Computed values

Calculations on the surface reaction CH3CH(CH3)OH_ads → CH3C(CH3)OH_ads + H_ads on Mo(110) with 2.7 × 10¹⁴ cm⁻² of preadsorbed CH2CHCH2 (1.12 nm² of surface per periodic cell) with harmonic transition-state theory on optB88-vdW//rev-vdW-DF2 (remark: the same calculation in rev-vdW-DF2 missed its lab check on clean surfaces' barriers; may be too fast, as any rise to the separated fragments isn't counted) yield a log10 k_f(200 °C) in s⁻¹ of 1.6, a log10 k_f(300 °C) in s⁻¹ of 3.6, a log10 k_f(400 °C) in s⁻¹ of 5.0 and a common logarithm of the reaction probability per surface collision from the gas phase at 300 °C, layer blocking not included of -6.6. With harmonic transition-state theory on RPBE//rev-vdW-DF2, we obtain for the SiHCl3* → SiCl3* + H* step on Si-terminated NbSi2(10-12) at a CH3O precoverage of 3.9 nm⁻² (1.53 nm² of surface per periodic cell) (remark: it may split as it lands; the saddle is mainly another motion than the bond's breaking; may be too fast, as any rise to the separated fragments isn't counted; the reactant is unbound in this method, so this means little) a log10 k_f(200 °C) in s⁻¹ of 6.5, a log10 k_f(300 °C) in s⁻¹ of 7.4 and a log10 k_f(400 °C) in s⁻¹ of 8.1. Calculations on H-H bond scission in adsorbed H2 to give 2 H* on Rh(211) precovered by 7.5 O nm⁻² (1.07 nm² of surface per periodic cell) with harmonic transition-state theory on r²SCAN+rVV10//rev-vdW-DF2 (remark: the same calculation in rev-vdW-DF2 missed its lab check on clean surfaces' barriers; the slab's lower magnetic state isn't used) yield a log10 k_f(200 °C) in s⁻¹ of 13.0, a log10 k_f(300 °C) in s⁻¹ of 13.1, a log10 k_f(400 °C) in s⁻¹ of 13.1 and a log₁₀(k_−1/s⁻¹), reverse step, per site with θ = 1 for each reacting adsorbate, T = 300 °C of 9.9. With harmonic transition-state theory on optB88-vdW//rev-vdW-DF2, we obtain for the reaction SiI2OH* → SiI2* + OH* on Mo/Si-terminated tetragonal MoSi2(110) (remark: the same calculation in rev-vdW-DF2 missed its lab check on barriers) a log10 k_f(200 °C) in s⁻¹ of 0.7, a log10 k_f(300 °C) in s⁻¹ of 2.7, a log10 k_f(400 °C) in s⁻¹ of 4.0 and a log₁₀(k_−1/s⁻¹), reverse step, per site with θ = 1 for each reacting adsorbate, T = 300 °C of 8.1. With harmonic transition-state theory on r²SCAN+rVV10//rev-vdW-DF2, we obtain for the reaction Ru(C6H6)(chd)* → Ru(cyclo[CCHCHCHCHCH])(chd)* + H* on Ru(10-15) precovered with 5.9 O per nm² (1.69 nm² cell, chd: 1,3-cyclohexadiene) (remark: the same calculation in rev-vdW-DF2 missed its lab check on clean surfaces' barriers; the layer rearranges into a higher form than its reference, and a lower one may exist; an adsorbate's ring lies on the surface, and has nearly left its metal; the search may have missed a lower arrangement of the layer; may be too fast, as any rise to the separated fragments isn't counted) a log10 k_f(200 °C) in s⁻¹ of 8.2, a log10 k_f(300 °C) in s⁻¹ of 9.0 and a log10 k_f(400 °C) in s⁻¹ of 9.6. With harmonic transition-state theory on r²SCAN+rVV10//rev-vdW-DF2, we obtain for Co(CH2CHCH2)(CO)3* → Co(CO)3* + CH2CHCH2* on I-precovered, Si-terminated CoSi2(111) (6.1 I/nm²) (1.49 nm² of surface per periodic cell) (remark: the same calculation in rev-vdW-DF2 missed its lab check on clean surfaces' barriers; the barrier may be far too high, as the path may not begin at the reactant's lowest pose; the layer rearranges into a higher form than its reference, and a lower one may exist; the search may have missed a lower arrangement of the layer; a lower path may have been missed; may be too fast, as any rise to the separated fragments isn't counted) a log10 k_f(200 °C) in s⁻¹ of -2.2, a log10 k_f(300 °C) in s⁻¹ of 0.2, a log10 k_f(400 °C) in s⁻¹ of 1.9 and a common logarithm of the reaction probability per surface collision from the gas phase at 300 °C, layer blocking not included of -12.9. Calculations on the Langmuir–Hinshelwood step between Ir(hfac)* and O* forming Ir* and CF3C(O)2CHC(CF3)O* on Ir(100) (hfac: hexafluoroacetylacetonate) with harmonic transition-state theory on rev-vdW-DF2 (remark: this method missed its lab check on barriers; only an estimate, as no saddle converged) yield a log10 k_fwd (s⁻¹ per site, unit coverages) at 200 °C of -1.7, a log10 k_fwd (s⁻¹ per site, unit coverages) at 300 °C of 1.0, a log10 k_fwd (s⁻¹ per site, unit coverages) at 400 °C of 2.8 and a log₁₀(k_−1/s⁻¹), reverse step, per site with θ = 1 for each reacting adsorbate, T = 300 °C of 5.4. With harmonic transition-state theory on rev-vdW-DF2, we obtain for AlCl2I(ads) → AlCl2(ads) + I(ads) on Al-terminated NiAl(100) (remark: this method missed its lab check on barriers) a log10 k_f(200 °C) in s⁻¹ of 11.0, a log10 k_f(300 °C) in s⁻¹ of 11.3, a log10 k_f(400 °C) in s⁻¹ of 11.5, a log₁₀(k_−1/s⁻¹), reverse step, per site with θ = 1 for each reacting adsorbate, T = 300 °C of 9.8 and a reactive sticking coefficient at 300 °C (log10) of 0.0. With harmonic transition-state theory on r²SCAN+rVV10//rev-vdW-DF2, we obtain for the reaction (MeCp)* → cyclo[C(CH2)CHCHCHCH]* + H* on Hf/N-terminated HfN(100) (remark: the same calculation in rev-vdW-DF2 missed its lab check on barriers) a log10 k_f(200 °C) in s⁻¹ of 2.6, a log10 k_f(300 °C) in s⁻¹ of 4.3, a log10 k_f(400 °C) in s⁻¹ of 5.5 and a log₁₀(k_−1/s⁻¹), reverse step, per site with θ = 1 for each reacting adsorbate, T = 300 °C of -2.4. With harmonic transition-state theory on r²SCAN+rVV10//rev-vdW-DF2, we obtain for the reaction Si3H8* → SiH3SiH2* + SiH3* on Si-terminated IrSi(011) (axes b < a < c) precovered with 4.4 PF3 per nm² (1.57 nm² of surface per periodic cell) (remark: the same calculation in rev-vdW-DF2 missed its lab check on clean surfaces' barriers; further bonds break past the saddle) a log10 k_f(200 °C) in s⁻¹ of -5.8, a log10 k_f(300 °C) in s⁻¹ of -3.1, a log10 k_f(400 °C) in s⁻¹ of -1.1 and a common logarithm of the reaction probability per surface collision from the gas phase at 300 °C, layer blocking not included of -16.4. With harmonic transition-state theory on RPBE//rev-vdW-DF2, we obtain for CH2CHCH(ads) → CHCHCH(ads) + H(ads) on Al-terminated Ni2Al3(10-11) a log10 k_f(200 °C) in s⁻¹ of 1.9, a log10 k_f(300 °C) in s⁻¹ of 3.9, a log10 k_f(400 °C) in s⁻¹ of 5.3 and a log₁₀(k_−1/s⁻¹), reverse step, per site with θ = 1 for each reacting adsorbate, T = 300 °C of 2.0. With harmonic transition-state theory on optB88-vdW//rev-vdW-DF2, we obtain for AlH(N(CH3)3)* → AlH* + N(CH3)3* on Al/Ru-terminated RuAl(110) (remark: the same calculation in rev-vdW-DF2 missed its lab check on barriers) a log10 k_f(200 °C) in s⁻¹ of 3.5, a log10 k_f(300 °C) in s⁻¹ of 5.3, a log10 k_f(400 °C) in s⁻¹ of 6.6 and a log₁₀(k_−1/s⁻¹), reverse step, per site with θ = 1 for each reacting adsorbate, T = 300 °C of 8.8. Calculations on the reaction Al(N(CH3)2)(dmap)* → Al(N(CH3)2)* + dmap* on Al/Cu-terminated θ-CuAl2(101) (dmap: 1-dimethylamino-2-propoxide) with harmonic transition-state theory on RPBE//rev-vdW-DF2 (remark: DFT didn't follow the whole path) yield a log10 k_f(200 °C) in s⁻¹ of 3.1, a log10 k_f(300 °C) in s⁻¹ of 5.1, a log10 k_f(400 °C) in s⁻¹ of 6.5 and a log₁₀(k_−1/s⁻¹), reverse step, per site with θ = 1 for each reacting adsorbate, T = 300 °C of 8.9. Calculations on the reaction Pt(CH3)3(Cp)* + H* → Pt(CH3)2(Cp)* + CH4* on Pt(111) with harmonic transition-state theory on optB88-vdW//rev-vdW-DF2 (remark: the same calculation in rev-vdW-DF2 missed its lab check on barriers) yield a log10 k_fwd (s⁻¹ per site, unit coverages) at 200 °C of -0.9, a log10 k_fwd (s⁻¹ per site, unit coverages) at 300 °C of 1.6 and a log10 k_fwd (s⁻¹ per site, unit coverages) at 400 °C of 3.3. Calculations on the dissociation of adsorbed Ni(CO)4 into adsorbed Ni(CO)3 and CO on the Ni/Si-terminated NiSi(111) surface bearing 3.5 CH3 per nm² (1.16 nm² of surface per periodic cell) with harmonic transition-state theory on optB88-vdW//rev-vdW-DF2 (remark: the same calculation in rev-vdW-DF2 missed its lab check on clean surfaces' barriers; the layer rearranges into a higher form than its reference, and a lower one may exist; may be too fast, as any rise to the separated fragments isn't counted) yield a log10 k_f(200 °C) in s⁻¹ of 5.9, a log10 k_f(300 °C) in s⁻¹ of 6.9, a log10 k_f(400 °C) in s⁻¹ of 7.5 and a common logarithm of the reaction probability per surface collision from the gas phase at 300 °C, layer blocking not included of -5.0. Calculations on the reaction Sc(Me-amd)Cp2* → Sc(CH3NC(CH3)NCH2)Cp2* + H* on Al/Sc-terminated Al3Sc(111) precovered with 2.5 CH3CH(CH2)CH3 per nm² (2.03 nm² cell, Me-amd: N,N'-dimethylacetamidinate) with harmonic transition-state theory on optB88-vdW//rev-vdW-DF2 (remark: the same calculation in rev-vdW-DF2 missed its lab check on clean surfaces' barriers; may be too fast, as any rise to the separated fragments isn't counted) yield a log10 k_f(200 °C) in s⁻¹ of 0.2, a log10 k_f(300 °C) in s⁻¹ of 2.4 and a log10 k_f(400 °C) in s⁻¹ of 3.9. Calculations on CH3C(CH2)(CH3)N* ⟶ CH3C(CH2)CH3* + N* on a 14.8 nm⁻² N-precovered, Si-terminated Mo3Si(110) surface (1.35 nm² of surface per periodic cell) with harmonic transition-state theory on RPBE//rev-vdW-DF2 (remark: the surface itself rearranges; the layer rearranges into a lower form than its reference; the layer has a lower arrangement that the search missed; counts from the reactant's rearranged layer; the top may be too high, as its layer is in a higher form than the reactant's; may include a further rebuilding of the surface; no saddle, and the path may rise further) yield a log10 k_f(200 °C) in s⁻¹ of -1.5, a log10 k_f(300 °C) in s⁻¹ of 1.2, a log10 k_f(400 °C) in s⁻¹ of 3.1 and a log₁₀(k_−1/s⁻¹), reverse step, per site with θ = 1 for each reacting adsorbate, T = 300 °C of 10.3.